Task: estimate the LC-ωPBE-D3(BJ)/SMD//B3LYP-D4 result for the hydrolysis of the Si–F bond of Si(OH)3-F in water (extra explicit H2O: 4, medium: pure water, mechanism: associative) (remark: this method missed its lab check; the change with temperature is unreliable).
Answer: log10(k_Eyring/s⁻¹) per bond at 80 °C in pure water 0.4 and log10(k_Eyring/s⁻¹) per bond at 160 °C in pure water 0.7

Q: What does ωB97M-V/C-PCM//B3LYP-D4 give for the aqueous cleavage of the Si-C bond of Si(OH)2F-CH2SiH3 (a cluster model of SiC or SiCO) by HF with H3O⁺ (with 3 extra water molecules treated explicitly, 1 mol L⁻¹ preassembled etchant, via an associative pathway) (remark: this method missed its lab check; the change with temperature is unreliable)?
A: The log10(k_Eyring/s⁻¹) per bond at 80 °C with 1 mol/L pre-associated etchant is -11.4.

Task: estimate the LC-ωPBE-D3(BJ)/SMD//B3LYP-D4 result for the aqueous etch step in which F⁻ breaks the Si-O bond of Si(OH)3-OH (4 additional explicit water molecules, 1 M etchant, associative mechanism) (remark: this method missed its lab check; the change with temperature is unreliable).
Answer: decadic logarithm of the Eyring–Polanyi rate per bond in s⁻¹ at 80 °C with etchant at 1 mol dm⁻³ -0.8

Q: What does r²SCAN-D4/SMD//B3LYP-D4 give for Ge-H bond oxidation by H2O2 with NH3 in aqueous solution, Ge(SiH3)3-H cluster model of SiGe (3 extra explicit H2O, preassociated etchant at 1 mol/L, concerted oxidation) (remark: this method missed its lab check; the change with temperature is unreliable; B3LYP-D4 and ωB97M-V disagree, so the saddle may be misplaced; ωB97M-V's barriers for Ge and SiGe are far above those from measured etch rates)?
A: The log10(k_Eyring/s⁻¹) per bond at 80 °C with 1 mol/L pre-associated etchant is -1.6.

Q: What does r²SCAN-D4/SMD//B3LYP-D4 give for cleavage of the Si–O bond in Si(OSiH3)(CH3)2-OSiH3, a molecular model of low-k organosilicate glass, by the H2F3⁻ ion in water (3 additional explicit water molecules, 1 M etchant, associative mechanism) (remark: this method missed its lab check; the change with temperature is unreliable; a lower path may exist)?
A: The decadic logarithm of the Eyring–Polanyi rate per bond in s⁻¹ at 80 °C with etchant at 1 mol dm⁻³ is 0.7.

Q: What does r²SCAN-D4/SMD//B3LYP-D4 give for the aqueous cleavage of the Ge-O bond of GeH2(GeH3)-OH (a cluster model of germanium) by water (extra explicit H2O: 3, medium: pure water, mechanism: associative) (remark: this method missed its lab check; the change with temperature is unreliable)?
A: The log10(k_Eyring/s⁻¹) per bond at 80 °C in pure water is -1.7 and the log10(k_Eyring/s⁻¹) per bond at 160 °C in pure water is -0.4.

Q: What does PBE0-D3(BJ)/SMD//B3LYP-D4 give for acid-promoted Si-C bond cleavage of Si(OH)3-C2H5 by H3O⁺ in aqueous solution, a cluster model for as-deposited and plasma-treated low-k dielectrics (dissociative route in 1 M etchant with 3 extra explicit solvent waters) (remark: this method missed its lab check; the change with temperature is unreliable; probably too high, as the hydronium must stay beside the bond)?
A: The decadic logarithm of the Eyring–Polanyi rate per bond in s⁻¹ at 80 °C with etchant at 1 mol dm⁻³ is -12.7 and the decadic logarithm of the Eyring–Polanyi rate per bond in s⁻¹ at 160 °C with etchant at 1 mol dm⁻³ is -9.7.

Q: What does ωB97M-V/C-PCM//B3LYP-D4 give for the aqueous cleavage of the Ge-O bond of Ge(OH)3-OSiH3 (a cluster model of SiGe's oxide) by acid hydrolysis with H3O⁺ (4 further explicit waters, etchant at 1 mol/L, associative path) (remark: this method missed its lab check; the change with temperature is unreliable; probably too high, as the hydronium must stay beside the bond)?
A: The decadic logarithm of the Eyring–Polanyi rate per bond in s⁻¹ at 80 °C with etchant at 1 mol dm⁻³ is 2.5 and the decadic logarithm of the Eyring–Polanyi rate per bond in s⁻¹ at 160 °C with etchant at 1 mol dm⁻³ is 2.4.